DFT results

We ran MS0 on the (001) surface plane of SrCa$_{4}$Ag$_{2}$ in P2$_{1}$/m (8.2 Å film) (remark: doubtful: it includes the strain energy of another functional's geometry) and found that its surface energy γ is 0.52 J m⁻².
We ran r²SCAN on the (11$\bar{2}$0) surface plane of CaYS$_{2}$ in P6$_{3}$/mmc (5.8 Å film) and found that its surface energy γ is 1.07 J m⁻².
We ran vdW-DF-cx+U+SOC on the (11-20) surface of ZnReF6 in R-3 (5.2 Å film) (remark: doubtful: it includes the strain energy of another functional's geometry) and found that its surface energy γ is 0.83 J m⁻².
We ran LDA on the (001) surface plane of In$_{5}$Sn$_{2}$Bi$_{4}$ in P2/m (11.0 Å film) (remark: doubtful: it includes the strain energy of another functional's geometry) and found that its surface energy γ is 0.42 J m⁻².
When the (110) surface plane of RuPtNi$_{2}$Al$_{4}$ in P4mm (8.5 Å film) is calculated with r²SCAN, the surface energy γ is 1.69 J m⁻².
When the (010) surface of BaCuBiSe3 in P21/m (8.3 Å film) is calculated with HSE, the surface energy γ is 0.39 J m⁻².
We ran HSE on the (010) surface plane of Ag$_{6}$ZnGa$_{5}$ in C2/m (8.7 Å film) (remark: doubtful: it includes the strain energy of another functional's geometry) and found that its surface energy γ is 0.67 J m⁻².
We ran r²SCAN on the (001) surface plane of TiRuO$_{3}$ in P2$_{1}$/m (13.4 Å film) and found that its surface energy γ is 0.83 J m⁻².
We ran r²SCAN on the (010) surface plane of Nb$_{2}$AsP in Imm2 (5.1 Å film) and found that its surface energy γ is 2.49 J m⁻².
We ran PET-OMat-S (machine-learned potential) on the (110) surface plane of TiTaNb$_{2}$N$_{4}$ in P4mm (8.6 Å film) and found that its surface energy γ is 1.04 J m⁻².
When the (001) surface plane of CaIrGa$_{4}$ in Pmma (20.7 Å film) is calculated with GGA-PBEsol, the surface energy γ is 1.07 J m⁻².
We ran r²SCAN on the (110) surface of Fe6PtPdNi2 in P4mm (7.5 Å film) and found that its surface energy γ is 2.20 J m⁻².
We ran PET-OMAD-S (machine-learned potential) on the (110) surface plane of TiW in Cmme (6.4 Å film) and found that its surface energy γ is 2.79 J m⁻².
When the (010) surface plane of Nb$_{3}$Mo$_{2}$Ru in Cmmm (13.5 Å film) is calculated with r²SCAN, the surface energy γ is 2.66 J m⁻².
When the (11$\bar{2}$0) surface plane of Cu$_{2}$SnP$_{2}$ in P$\bar{3}$m1 (7.6 Å film) is calculated with r²SCAN, the surface energy γ is 0.69 J m⁻².
We ran AM05 on the (11$\bar{2}$0) surface plane of LaCo$_{2}$ in P6/mmm (3.9 Å film) (remark: doubtful: it includes the strain energy of another functional's geometry) and found that its surface energy γ is 1.85 J m⁻².